First-principles data

formula; space group; method; compression modulus [GPa]
KBiO2; R-3m; PBE+D4; 71